Calculated properties

Task: estimate the r²SCAN molecular dynamics result for the oxygen recoil atom in magnesium oxide [Fm-3m, #225] (24.8 eV transferred to an atom coordinated to 6 Mg, single event, 184 atoms per cell, 0 K, initial momentum along [-0.24 -0.73 1], 37° off the direction to a bonded atom, O lying 2.9 Å downrange at a lateral offset of 0.7 Å).
Answer: PKA displacement at t = 29.05 fs 2.87 Å, PKA displacement at t = 41.08 fs 3.18 Å, PKA displacement at t = 63.23 fs 3.30 Å, PKA displacement at t = 92.86 fs 2.94 Å, PKA displacement at t = 141.38 fs 2.62 Å and PKA displacement at t = 208.5 fs 2.60 Å